Computed values

crystal & system & method & remark & result \\
\hline
the gas-phase reaction [ZnH(NMe2)]2 → 2 ZnH(NMe2) & - & ωB97M(2)//PBE0-D3(BJ) & not checked against measurements & dissociation enthalpy at 298 K 141.7 kJ/mol \\
gas-phase reaction [InMe2(OAc)]2 → 2 InMe2(OAc) & - & r2SCAN-D4//PBE0-D3(BJ) & not checked against measurements & dissociation enthalpy at 298 K 87.1 kJ/mol \\
gas-phase reaction [WI5]2 → 2 WI5 & - & ωB97M(2)//PBE0-D3(BJ) & not checked against measurements; a ground state's spin is unsure & dissociation enthalpy at 298 K 73.9 kJ/mol \\
gas-phase reaction [GaMe2(SMe)]2 → 2 GaMe2(SMe) & - & PBE0-D3(BJ) & not checked against measurements & dissociation enthalpy at 298 K 145.2 kJ/mol; reaction entropy at 298 K and 1 bar 209 J/(mol K) \\
gas-phase reaction Hf2Br8 → 2 HfBr4 & - & ωB97M(2)//PBE0-D3(BJ) & not checked against measurements & dissociation enthalpy at 298 K 32.7 kJ/mol \\
the gas-phase reaction [BeCl2]2 → 2 BeCl2 & - & ωB97M(2)//PBE0-D3(BJ) & not checked against measurements & dissociation enthalpy at 298 K 102.4 kJ/mol \\
gas-phase reaction Ru2F10 → 2 RuF5 & - & optB88-vdW//PBE0-D3(BJ) & not checked against measurements; a ground state's spin is unsure & dissociation enthalpy at 298 K 178.1 kJ/mol \\
gas-phase reaction [AlHCl2]2 → 2 AlHCl2 & - & ωB97M(2)//PBE0-D3(BJ) & not checked against measurements & dissociation enthalpy at 298 K 121.4 kJ/mol \\
gas-phase reaction Cu4I4 → 4 CuI & - & r2SCAN+rVV10//PBE0-D3(BJ) & not checked against measurements & dissociation enthalpy at 298 K 787.5 kJ/mol \\
gas-phase reaction [Ca(acac)2]2 → 2 Ca(acac)2 & acac: acetylacetonato & r2SCAN-D4//PBE0-D3(BJ) & not checked against measurements & dissociation enthalpy at 298 K 166.8 kJ/mol \\
gas-phase reaction [LaPh3]2 → 2 LaPh3 & - & ωB97M(2)//PBE0-D3(BJ) & not checked against measurements & dissociation enthalpy at 298 K 298.0 kJ/mol \\
the gas-phase reaction [Zr(OMe)4]2 → 2 Zr(OMe)4 & - & PBE0-D3(BJ) & not checked against measurements & dissociation enthalpy at 298 K 124.6 kJ/mol; reaction entropy at 298 K and 1 bar 167 J/(mol K) \\